wurtzite AlN:O with 6.25% anion-site substitution and 2.08% of cation sites vacant for charge compensation ((0001) film at 0% biaxial strain, Al47N45O3 cell, lowest unconstrained path found for polarization reversal in 48 formula units) was studied in r2SCAN+rVV10 (remark: not checked against measurements), where its ΔE$_{sw}$ (switching barrier) equals 84.1 meV per formula unit.
Within HISS, carbon incorporated on the oxygen sublattice in α-Al$_2$O$_3$ (spin-polarized, total moment 0 μB at charge state +4 and 1 μB at charge state +3) (remark: it has rearranged away from the named sites; the same atoms are lower as another defect; an unsure charge correction; this method missed its lab check) is found to have an E(3+/4+) - E$_{VBM}$ of 2.05 eV and an E$_{CBM}$ - E(3+/4+) of 7.39 eV.
Within r²SCAN, an In atom (bonded to 5 O; to 6 O without the defect; 2.74 Å from the defect) at an O vacancy (charge +2; the missing O was bonded to 2 In and 2 Zn; nearest metals Zn at 2.4 Å, In at 2.6 Å, Zn at 2.6 Å, In at 2.7 Å and In at 3.3 Å) in amorphous phase of In-Ga-Zn-O with 5:1:3 cation stoichiometry (remark: such values missed their lab check, which had only other elements; a learned potential made the glass; includes a lasting rearrangement of the glass) is found to have a QCC C_Q for In-115 of -309 MHz and a η (EFG) of 0.60.
Within PBEsol, Be/Ge co-substituted wurtzite GaN with cation-site fractions of 25% Be and 25% Ge (cell relaxed to zero stress, single Ga$_{24}$Be$_{12}$Ge$_{12}$N$_{48}$ SQS, all units switched together via the layered hexagonal phase) (remark: not checked against measurements) is found to have a ΔE$_{sw}$ (switching barrier) of 438.7 meV per formula unit, a reaction energy of polarization switching, E$_{final}$ − E$_{initial}$, without dopant rearrangement of 7.5 meV per formula unit and a half the switched polarization along c of 142.7 μC cm⁻².
A surface Ge atom (bonded to H and 2 Ge, and to F of the adsorbate; 1.4 Å below the adsorbate-free surface's top heavy atom) beside reacted XeF2 (split into Xe (with no bond to the surface), F (on Ge) and F (on Si)) on OH/H-terminated Si$_{0.5}$Ge$_{0.5}$(100) (OH on Si and H on Ge of each dimer, alternating sides along the row) (0.82 nm⁻² coverage) was studied in PBEsol ΔSCF on r2SCAN+rVV10 geometries (remark: its lab check passed, but had no case like this; one random arrangement of the alloy; a 3p hole stands in for the 3d one; other products may be lower), where its binding energy E$_b$ of the germanium 3d5/2 level with respect to the vacuum level of the surface without adsorbates (calibrated to one measured line) equals 34.42 eV and its Ge 3d5/2 relative binding energy (substrate line set to zero) equals 1.05 eV.
Ge at the Σ5 symmetric tilt grain boundary on the (310) plane with [001] tilt axis in fcc Ir (1 solute atom per 0.94 nm²) was studied in r²SCAN (remark: only its sign was checked against measurements), where its solute-induced change in the work of separation per solute atom in the Rice-Wang model, lowest-energy site on either fracture surface (negative = embrittling) equals -1.81 eV and its Δ(2γ_int), solute at its most stable site on either fracture surface equals -0.31 J/m2.
The oxygen-oxygen pair (O$_{i}$–O$_{i}$) in cubic Y$_2$O$_3$ (charge +1, spin 1/2, about C1 symmetry, nucleus: O with 1 O at 1.46 Å and 3 Y at 2.23 to 2.43 Å, part of the defect, 2.72 Å from the atom with the most spin) was studied in r2SCAN on HSE06 geometries (remark: in a test radical the isotropic part was over 25% off the all-electron value), where its isotropic hyperfine parameter a for ¹⁷O equals 1.36 MHz and its ¹⁷O anisotropic HFCC A$_{aniso}$ (A∥ = A$_{iso}$ + 2A_aniso) equals -1.37 MHz.
the Ir(111)/Pca2_1-Hf$_{0.5}$Zr$_{0.5}$O$_2$(111)/Ir(111) junction in short circuit (6 cation planes thick, ordered alloy, fcc Ir strained to fit the film, abrupt single-domain model, polarization counted from cubic fluorite, polarized from bottom to top, with one O vacancy just above cation plane 1 from the bottom (by its place in the cubic fluorite), on a site that is threefold in the bulk, one per 45 Å², neutral cell) was studied in RPBE on r2SCAN+rVV10 geometries (remark: not checked against measurements; includes a local reversal of the film's polarization), where its vacancy formation energy E$_f$ (O$_2$ reference at 0 K, no correction) equals 3.77 eV.